α-cristobalite SiO2(101) with 2.4 OSiMe3 and 2.4 OH per nm², C atom (in a molecule with no bond to the surface; bonded to 2 H, N and C) of intact adsorbed BuNH2, coverage 0.61 per nm² by r²SCAN+rVV10 (remark: one of several forms of this termination) → length of the C–H bond 1.09 angstrom, length of the C–N bond 1.47 angstrom, bond length d(C-C) 1.52 angstrom, vertical position with respect to the top non-H surface atom prior to adsorption -0.5 angstrom
monoclinic HfO2 [P21/c], substitutional barium impurity at the hafnium site next to the fluorine interstitial, charge 0, spin 1/2, about C1 symmetry, nucleus: Ba with 1 F at 2.40 Å and 7 O at 2.41 to 2.70 Å, part of the defect, 2.43 Å from the atom with the most spin by r²SCAN on HSE06 geometries (remark: a lower, rearranged state exists) → Ba-137 NQCC 91.1 MHz, net spin within the atom's Voronoi cell 0.038 electrons
hydroxylated α-phase Al2O3(0001) at 15.3 bridging OH per nm², reaction O-H* + In(acac)3 → O-In(acac)2* + Hacac (first ligand exchange), 1.37 nm² supercell by r²SCAN+rVV10 (remark: crowded by its periodic images; charges from the smooth valence density) → transition-state Bader charge of the reacting hydrogen atom 0.69 e, transition-state Bader charge of the reacting indium atom 2.05 e
reaction MoO2(acac)2* → MoO2(CH3C(O)CHC(CH2)O)(acac)* + H* on Mo(321) precovered with 5.4 CH3 per nm², 1.67 nm² cell, acac: acetylacetonate by RPBE//rev-vdW-DF2 (remark: a stray imaginary mode, so a lower structure may lie near; the layer rearranges into a higher form than its reference, and a lower one may exist; the search may have missed a lower arrangement of the layer; the clean surface was searched harder than the layer; it binds differently on the clean surface) → transition-state destabilization relative to the clean surface, both energies referenced to the gas (positive = less stable) 3.77 eV
wurtzite GaN, substitutional niobium impurity at the gallium site, charge +1, spin 1/2, about C1 symmetry, nucleus: Ga with 4 N at 1.93 to 1.97 Å, 3.18 Å from the atom with the most spin by DFT-HSE06 (remark: the isotropic part lacks core polarization) → ⁶⁹Ga principal hyperfine coupling constant (smallest in magnitude) 103 MHz, middle principal value of A(⁶⁹Ga) by magnitude 103 MHz, largest-magnitude principal value of the ⁶⁹Ga hyperfine tensor 114 MHz
amorphous oxide of In and Zn in the atomic ratio 5:1, O atom (bonded to 4 In; 2.62 Å from the defect) at interstitial H (charge -1; as H on metal; nearest metals In at 1.9 Å, In at 2.0 Å, In at 2.8 Å, Zn at 3.0 Å and In at 3.2 Å) by DFT-r2SCAN (remark: such values missed their lab check; a learned potential made the glass; usually not the lowest form at this charge; includes a lasting rearrangement of the glass) → ¹⁷O C_Q 2.64 MHz, electric-field-gradient (EFG) asymmetry η 0.49
wurtzite AlN, substitutional calcium impurity at the aluminum site next to the hydrogen interstitial, N↑ − N↓ equivalent to 1 μB at q = +1 and 0 μB at q = 0 by DFT-r2SCAN → ΔQ (+1/0) 1.36 amu^½ Å, maximum ionic displacement between the +1 and 0 charge states 0.14 angstrom
Ru [P63/mmc], interstitial-substitutional C-Cl pair, with Cl replacing Ru and displaced from the ideal lattice site,, 96 atoms in the defect-free supercell by PBEsol on rescaled r²SCAN geometries (remark: not checked against measurements; may include binding to the vacancy beside Cl; the interaction reaches far, so further shells and periodic images may matter; only an order of magnitude, with no vibrational entropy) → base-10 logarithm of the mass-action constant for pair formation at 100 °C (dilute solution, concentrations per host atom) 8.0, base-10 logarithm of the mass-action constant for pair formation at 400 °C (dilute solution, concentrations per host atom) 4.6
otherwise H-covered Si(001)-2×1, gain peak (mostly the Ge-H stretch of GeH bonded to three Si) in the infrared difference spectrum (after less before, reacting groups only, field normal to the surface, 20 cm-1 line width) of the step H2O(g) → OH* + H* (at the two atoms of one dimer (bare Si and bare Ge)), 2.4 nm² cell by r²SCAN+rVV10 (remark: not checked against measurements; the product may have lower forms) → height-matched single-line IR intensity gained per simulation cell 25 km/mol
ordinary near-interfacial Si–Si bond in a SiO2-on-Si0.5Ge0.5(001) stack (Si0.5Ge0.5 strained to a∥ = a_Si), distance from interface 1 into the Si0.5Ge0.5: 1.6 Å by DFT-r2SCAN (remark: one site in one model; one charge is only metastable; the same calculation in HSE06 missed its lab check) → E(+1/0) − EV, with EV of Si0.5Ge0.5 -1.56 eV
monoclinic ZrO2 [P21/c], substitutional magnesium impurity at the zirconium site next to a substitutional niobium impurity at the zirconium site, charge -2, spin 1/2, about C1 symmetry, nucleus: O with 1 Nb at 2.01 Å and 2 Zr at 2.09 to 2.14 Å, 2.01 Å from the atom with the most spin by DFT-HSE06 (remark: the sign means little, as η is near 1) → ¹⁷O NQCC -1.45 MHz, EFG asymmetry (Vxx − Vyy)/Vzz 0.91
CHC(O)CC(CH)O on Ir(100) by rev-vdW-DF2 (remark: this method missed its lab check) → formation energy w.r.t. CH4(g) + H2O(g) + H2(g) 5.16 eV